First-principles data

ligand-exchange pathway from Nb(CH₃)F₄ + Al(CH₃)₃ to Nb(CH₃)₂F₃ + Al(CH₃)₂F in the gas phase; ωB97X-D3(BJ); Nb-C distance (new bond, first product): 2.12 Å; Nb-C Mayer BO (bond formed, product 1): 1.12; Nb Hirshfeld charge (first product): 0.98 e; new Al–F bond length in the second product: 1.67 Å; Mayer bond index for the Al-F bond formed in the second product: 1.06; Hirshfeld atomic charge of Al in the second reaction product: 0.65 e